| crystal | space group | functional | highest vibration at Γ, without the longitudinal shift [cm⁻¹] | strongest Raman line between 120 and 400 cm⁻¹ [cm⁻¹] | scattering efficiency of the strongest Raman line between 120 and 400 cm⁻¹ [10⁻⁹ per cm and steradian] | scattering efficiency of all the Raman lines between 120 and 400 cm⁻¹, longitudinal ones aside [10⁻⁹ per cm and steradian] | share of the strongest Raman line between 120 and 400 cm⁻¹ in the spectrum's area [%] |
|---|---|---|---|---|---|---|---|
| rhombohedral Ti2ZnMgO6 | R3 | r2SCAN | 790 | 293 | 536.6 | 2234.4 | 14 |